First-principles data

compound & space group & case & method & remark & result \\
\hline
LiMo$_{3}$O$_{8}$Y & #156 & - & r2SCAN+U & - & volume 11.5 Å³ per atom \\
monoclinic As4 Br1 Na1 O6 & C2/m & - & r2SCAN+rVV10 & - & net moment 0.00 μB per atom \\
FIOPb$_{2}$ & #67 & - & DFT-r2SCAN & - & energy of formation -1.58 eV per atom \\
AlPS4 & I222 & - & DFT-r2SCAN & - & mean electron mass 1.01 electron masses \\
MnNaSb & #129 & - & DFT-r2SCAN & - & volume 26.4 Å³ per atom \\
vacancy-ordered double perovskite K2TiCl6 & Fm-3m & - & DD-r2SCANH & - & excess of the least direct gap over the band gap by DD-r2SCANH 0.01 eV \\
BBiF$_{6}$ & #8 & - & DFT-r2SCAN & - & electronic permittivity 2.42 \\
Bi$_{4}$SrTe$_{3}$ & #221 & - & DFT-r2SCAN & - & net moment 0.00 μB per atom \\
B$_{2}$Co$_{2}$CrW & #31 & wavelength: 450, thickness: 10 & PBEsol, for the best-conducting or the mean polarisation & above a zero of ε1 at 0.62 eV that is too damped to count & energy of the lowest plasmon for the best-conducting or the mean polarisation 23.78 eV \\
NaTlSe & P4/nmm & - & DFT-r2SCAN & without LO-TO splitting & top optical phonon 193 cm⁻¹ \\
AlBiCl$_{4}$S & #82 & window: 120 400 & r2SCAN+rVV10 & - & strongest Raman line between 120 and 400 cm⁻¹ 298 cm⁻¹; scattering efficiency of the strongest Raman line between 120 and 400 cm⁻¹ 285.6 10⁻⁹ per cm and steradian; scattering efficiency of all the Raman lines between 120 and 400 cm⁻¹, longitudinal ones aside 833.7 10⁻⁹ per cm and steradian; share of the strongest Raman line between 120 and 400 cm⁻¹ in the spectrum's area 13 %; highest vibration at Γ, without the longitudinal shift 520 cm⁻¹ \\
Sr2CuO3 & Immm & - & vdW-DF-cx & - & net moment 0.00 μB per atom \\
Br$_{5}$I$_{2}$LaRa$_{2}$ & #11 & - & r2SCAN+rVV10 & - & density 5.62 g/cm³; energy above competing phases 86 meV/atom; cohesive energy 4.02 eV/atom \\
As$_{4}$Ga$_{4}$TeZn & #44 & - & DFT-HSE06 & - & calculated band gap 1.32 eV \\
CaF$_{3}$In & #160 & - & DFT-r2SCAN & - & volume 17.6 Å³ per atom \\
C$_{4}$CdMgN$_{4}$S$_{4}$ & #7 & - & DFT-r2SCAN & - & density 1.73 g/cm³; cohesive energy 4.67 eV/atom \\